amorphous aluminum-tungsten-silicon-phosphorus (29 at.% Al, 28 at.% W, 18 at.% Si and 25 at.% P) | r²SCAN (remark: a learned potential made the glass) | density 7.466 g/cm^3 | mean coordination 9.86 | average distance between bonded atoms 2.716 Å | ΔE_f -0.0203 eV atom⁻¹
zirconium-molybdenum-titanium-silicon glass (38 at.% Zr, 25 at.% Mo, 20 at.% Ti and 17 at.% Si) | r²SCAN (remark: a learned potential made the glass) | density 6.578 g/cm^3 | mean coordination 12.3 | average distance between bonded atoms 2.981 Å | ΔE_f -0.180 eV atom⁻¹
amorphous Hf26.1Lu8.7O65.2 | r2SCAN+rVV10 (remark: a learned potential made the glass) | density 9.401 g/cm^3 | elastic modulus 137 GPa | average coordination number of the cations 6.26 | average distance between bonded atoms 2.132 Å | ΔE_f -3.74 eV atom⁻¹
amorphous La29.4Zr8.8O61.8 | r2SCAN+rVV10 (remark: a learned potential made the glass) | density 6.028 g/cm^3 | elastic modulus 82.4 GPa | average coordination number of the cations 6.41 | average distance between bonded atoms 2.391 Å | ΔE_f -3.69 eV atom⁻¹
amorphous La10.5Si5.3Te19.3O64.9 | r2SCAN+rVV10 (remark: a learned potential made the glass) | density 5.324 g/cm^3 | elastic modulus 51.3 GPa | average coordination number of the cations 4.97 | average distance between bonded atoms 2.174 Å | ΔE_f -2.17 eV atom⁻¹
Zr8HfP glass | r²SCAN (remark: a learned potential made the glass) | density 7.083 g/cm^3 | mean coordination 12.0 | average distance between bonded atoms 3.148 Å | ΔE_f -0.214 eV atom⁻¹
amorphous Al39B36Si25 oxide | r2SCAN+rVV10 (remark: a learned potential made the glass) | density 2.318 g/cm^3 | elastic modulus 60.8 GPa | average coordination number of the cations 3.74 | average distance between bonded atoms 1.619 Å | ΔE_f -2.85 eV atom⁻¹
amorphous Al24.3Zr9Si4.1O62.6 | r2SCAN+rVV10 (remark: a learned potential made the glass) | density 3.679 g/cm^3 | elastic modulus 128 GPa | average coordination number of the cations 4.89 | average distance between bonded atoms 1.889 Å | ΔE_f -3.29 eV atom⁻¹